First-principles data

Zr2Co2Sn(100) (P4/mbm, #127), 10.6 Å slab | r2SCAN+rVV10 | density of states within about 0.2 eV of the Fermi level 0.669 states/eV per atom
ordered Hf0.4Zr0.6C(100) (C2/m, #12), 19.0 Å slab | SG4 | density of states within about 0.2 eV of the Fermi level 0.321 states/eV per atom
Ti2Co (I4/mmm, #139) | BLYP | density of states within about 0.2 eV of the Fermi level 0.867 states/eV per atom | mean Fermi velocity 2.798 10⁵ m/s | spin polarisation near the Fermi level 5.06 % | largest spin moment on one atom 0.246 μB
Pt2Pd3Zn2, thin (100)-oriented layer, ~13 Å thick, indexed on the ordered crystal's axes | HSE06 | density of states within about 0.2 eV of the Fermi level 0.509 states/eV per atom
Mn2Fe3Pt2Ni3(110) (P4mm, #99), 5.5 Å slab | r2SCAN (remark: not the ground state; doubtful) | density of states within about 0.2 eV of the Fermi level 0.584 states/eV per atom | spin polarisation near the Fermi level -33.09 %
MgHfBi, thin (100)-oriented layer, ~11 Å slab cut parallel to {110} of the tetragonal parent structure, with Hg occupying the outermost Mg sites | PBEsol | density of states within about 0.2 eV of the Fermi level 0.421 states/eV per atom
CrRu3(11-20) (P-6m2, #187), 5.3 Å slab | r2SCAN | density of states within about 0.2 eV of the Fermi level 1.058 states/eV per atom
Rh2WO6(001) (P4_2/mnm, #136), 4.5 Å slab | BLYP | density of states within about 0.2 eV of the Fermi level 0.831 states/eV per atom
Fe3As(0001) (P6_3/mmc, #194), 6.3 Å slab | r2SCAN (remark: doubtful) | density of states within about 0.2 eV of the Fermi level 0.594 states/eV per atom
PtSeTe (P21/m), (010) surface, 7.8 Å film | r2SCAN | density of states within about 0.2 eV of the Fermi level 0.566 states/eV per atom
Ag2Cu(101) (P4/nmm, #129), 8.2 Å slab | HISS | density of states within about 0.2 eV of the Fermi level 0.272 states/eV per atom
Ti3FeRh2 (P4/mmm, #123) | optB88-vdW | density of states within about 0.2 eV of the Fermi level 0.932 states/eV per atom
L10 PtHg | HSE06 | density of states within about 0.2 eV of the Fermi level 0.204 states/eV per atom | mean Fermi velocity 13.00 10⁵ m/s
LaTaSi3(11-20) (P6_3/mmc, #194), 6.2 Å slab | r2SCAN+SOC | density of states within about 0.2 eV of the Fermi level 0.637 states/eV per atom
TaCo5 (Cmmm), (100) surface, 5.3 Å film | HSE06 | density of states within about 0.2 eV of the Fermi level 0.332 states/eV per atom | spin polarisation near the Fermi level 25.86 % | largest spin moment on one atom 2.250 μB
Au2AgAl(110) (P4/mmm, #123), 6.6 Å slab | AM05 (remark: doubtful) | density of states within about 0.2 eV of the Fermi level 0.293 states/eV per atom
Sc3FeIn3Ge2 (P-62m, #189) | HSE06 | density of states within about 0.2 eV of the Fermi level 0.199 states/eV per atom
TiCu4(001) (Pnma, #62), 12.8 Å slab | r2SCAN+rVV10 | density of states within about 0.2 eV of the Fermi level 0.558 states/eV per atom
Heusler V3Al(110), 6.4 Å slab | MS-PBEl | density of states within about 0.2 eV of the Fermi level 1.040 states/eV per atom
W4Mo4Cr(110) (Fmmm, #69), 8.0 Å slab | vdW-DF2 | density of states within about 0.2 eV of the Fermi level 1.024 states/eV per atom
Ta3Mo2Rh (Cmmm, #65) | mBEEF | density of states within about 0.2 eV of the Fermi level 0.419 states/eV per atom
BaRu2As2, (101) film, about 8 Å thick (on the ordered crystal's own axes), with Bi for the outermost As | r2SCAN | density of states within about 0.2 eV of the Fermi level 0.859 states/eV per atom
Sc2Ni6Si (P-3m1), (0001) surface, 5.3 Å film | SG4 | density of states within about 0.2 eV of the Fermi level 0.723 states/eV per atom
Hf2Pt3Pd (P4mm, #99) | r2SCAN | density of states within about 0.2 eV of the Fermi level 0.520 states/eV per atom
ScPd6Sn2(10-10) (P-62m, #189), 19.4 Å slab | r2SCAN | density of states within about 0.2 eV of the Fermi level 0.310 states/eV per atom
SrMgLaIn(110) (F-43m, #216), 11.2 Å slab | PBEsol | density of states within about 0.2 eV of the Fermi level 0.881 states/eV per atom
LaAuGaAl2(100) (Imm2, #44), 8.6 Å slab | HSE03 | density of states within about 0.2 eV of the Fermi level 0.485 states/eV per atom
ZrInSeS(11-20) (R3m, #160), 3.6 Å slab | r2SCAN+SOC | density of states within about 0.2 eV of the Fermi level 0.485 states/eV per atom
HfAuIn(001) (Cmcm, #63), 6.8 Å slab | mBEEF | density of states within about 0.2 eV of the Fermi level 0.615 states/eV per atom
body-centered cubic tantalum(001), 4.9 Å slab | HSEsol | density of states within about 0.2 eV of the Fermi level 0.692 states/eV per atom
IrRh3, thin (111)-oriented layer, around 11 angstroms thick, outermost iridium swapped out for platinum | PBEsol | density of states within about 0.2 eV of the Fermi level 1.346 states/eV per atom
MoCr(110) (Pm-3m, #221), 6.3 Å slab | HSE12s | density of states within about 0.2 eV of the Fermi level 0.762 states/eV per atom